Simulation summary

Crystal  Symmetry  System  Method  Result
AgBaGa3  I4mm  -  optB88-vdW  density of states within about 0.2 eV of the Fermi energy 0.438 states/eV per atom
Ba2SbAsO7  Imma  -  DFT (r2SCAN)  static k value 21.5
Al3BNP3  Cm  -  DFT (r2SCAN)  lattice constant a 11.69 Å; b 3.507 Å; lattice constant c 6.178 Å; mass per unit volume 2.638 g/cm³; avg. NN distance rNN 1.987 Å; angle β between the conventional lattice vectors a and c 99.01 °
CdHgS4Zn2  I-4  same cell size and shape as CdHgZn2Se4  Stillinger-Weber (force field)  min. optical phonon freq. at Γ (imag. as negative) 101.7 cm^-1
InO6SbSr2  C2/m  -  DFT (r2SCAN)  V/N 13.4 Å³/atom
CsNbO3  P4mm  -  DFT (PBEsol)  elastic stiffness c33 59.07 GPa; elastic stiffness c44 26.85 GPa; Voigt-Reuss-Hill Poisson ratio ν_VRH 0.305; polycrystalline longitudinal elastic wave velocity vl 4.635 km/s; S-wave velocity of the polycrystalline material 2.457 km/s; ΘD (elastic) 314.0 K
La2NiSn3  Pmm2  -  PET-OMat-S (machine-learned potential)  V/N 27.2 Å³/atom
LiSeAsS  Pm  -  WC  calculated smallest direct gap 0.368 eV